First-principles data

gaseous RuBr2(CO), name: dibromo(carbonyl)ruthenium by ωB97X-D3(BJ) → distance between the central Ru atom and a coordinating Br atom 2.380 Å, Ru–C interatomic distance 1.814 Å, θ_Br-Ru-Br 166 degrees, Br–Ru–C valence angle 97 degrees
gaseous RuBr(CO)3⁻, singlet, anion of: bromotricarbonylruthenium by ωB97X-D3(BJ) → Ru–Br interatomic distance 2.530 Å, smallest ruthenium–carbon internuclear separation (central atom to ligand) 1.825 Å, longest Ru–C distance from the central atom to a ligand 1.899 Å, minimum bond angle θ(Br–Ru–C) 94 degrees, largest ∠Br–Ru–C 170 degrees, narrowest C–Ru–C angle 89 degrees
gaseous RuBr2, name: ruthenium dibromide by ωB97X-D3(BJ) → distance between the central Ru atom and a coordinating Br atom 2.370 Å, θ_Br-Ru-Br 180 degrees